Computed values

compound & space group & system & functional & remark & result \\
\hline
a-SiCN:H (39 at.% H, Si$_{36}$N$_{22}$C$_{28}$H$_{54}$) & - & reaction Si-N + H2S → Si-SH + H-N of one molecule with one Si-N bond, single reaction site chosen for low E$_{product}$, 1.79 Å bond, first shell of attacked Si: 4 N, of leaving N: 3 Si, θ at N = 112° and 127° relative to the bond & PBE0-D3(BJ) on r²SCAN+rVV10 geometries & the glass is a bond-switching model & calculated gap of the cell at Γ (before the molecule comes) 5.46 eV; calculated gap of the cell at Γ (with the molecule beside it, before it reacts) 5.47 eV; calculated gap of the cell at Γ (at the transition state) 5.38 eV; calculated gap of the cell at Γ (in the product) 5.48 eV \\
α-quartz silicon dioxide & P3$_2$21, no. 154 & substitutional phosphorus impurity at the silicon site, charge +1, C2 symmetry, atom: the defect's P, with 4 O as neighbours & PBEsol at r²SCAN's lattice & - & single-atom (Einstein) wavenumber (stiffest axis, with all other atoms held) 760 cm-1 \\
IGZO & P2/m, no. 10 & antisite zinc on the gallium sublattice, Ga and Zn ordered in rows, charge 0, spin 1/2, about Cs symmetry, nucleus: Zn with 4 O at 1.94 to 1.98 Å, part of the defect, 2.52 Å from the atom with the most spin & DD-PBE0 on HSE06 geometries & - & quadrupole coupling eQVzz/h of ⁶⁷Zn 6.61 MHz; net spin on the atom (in its Voronoi cell) 0.009 electrons \\
hydrogen interstitial (H_i) in a-In-Ga-Zn-O with In:Ga:Zn = 3:1:1 & - & averaged over O sites with 2 In + 1 Zn neighbours & r²SCAN & a learned potential made the glass; not checked against measurements & energy relative to the average O site (charge +1) -0.36 eV \\
hydrogen interstitial (H_i) in a-In-Ga-Zn-O with In:Ga:Zn = 1:3:2 & - & hydroxyl on Ga and Zn (O–metal distances 1.85 and 2.00 Å in that order), charge -1, closest O to H outside the hydroxyl at 1.83 Å & r²SCAN & a learned potential made the glass; this method's wavenumbers just missed their lab check & harmonic O-H stretch wavenumber 3364 cm-1; O-H bond length 0.983 Å; Bader charge of H 0.62 e \\
Si dangling bond back-bonded to two Si and one O near the interface of the HfO$_2$/SiO$_2$/Si(001) stack & - & 0.5 Å into the Si from interface 4, the lower (001) face of Si against SiO2, total charge 0, reaction: Si-H + HCl → Si-Cl + H2 & RPBE & one path at one site in one model; not checked against measurements & energy of the initial state relative to the neutral passivated site alone and HCl in the gas 0.37 eV; energy of the transition state relative to the neutral passivated site alone and HCl in the gas 1.23 eV; energy of the final state relative to the neutral passivated site alone and HCl in the gas 0.04 eV; reaction energy from separated reactants to separated products -0.49 eV \\
amorphous Si$_3$N$_4$, surface groups: 4.3 NH$_2$/nm² + 4.3 NH/nm² & - & reaction [C5HF6O2]* + Hf(NMe2)4 → NMe2* + [C5HF6O2]Hf(NMe2)3 (Hf(NMe2)4 = tetrakis(dimethylamido)hafnium) at a full inhibitor layer of hexafluoroacetylacetone (enol) (bound by Hhfac + NH2* → C5HO2F6* + NH3; 1.7 per nm²), surface cell area 1.16 nm² & r²SCAN+rVV10 & one patch of a glass that a learned potential made; the slab has a lower form & reacting Hf-O distance at the transition state 3.89 Å; reacting N-Si distance at the transition state 2.47 Å; reacting Hf-N distance at the transition state 2.22 Å; reacting O-Si distance at the transition state 1.78 Å \\
the gas-phase dissociative electron attachment e⁻ + Mo(C4H6)(CO)4 → Mo(C4H6)(CO)3⁻ + CO & - & ligand: butadiene & ωB97M-V//ωB97X-D3(BJ) & not checked against measurements & thermochemical threshold energy at 0 K -0.33 eV \\